DFT results

1. surface reaction Mo(cyclo[CCHCHCHCHCH])(C$_6$H$_6$)_ads → Mo(C$_6$H$_6$)_ads + cyclo[CCHCHCHCHCH]_ads on Mo(110): RPBE//rev-vdW-DF2 (remark: this method puts whole depositions too far uphill) Δ$_r$E for separately adsorbed species 0.27 eV
2. reaction Co(tmeda)Cl2* → Co(CH3N(CH3)CH2CHN(CH3)CH3)Cl2* + H* on Al/Co-terminated CoAl(110), tmeda: tetramethylethylenediamine: RPBE//rev-vdW-DF2 (remark: this method puts whole depositions too far uphill; may include the slab's own magnetism) Δ$_r$E for separately adsorbed species -0.23 eV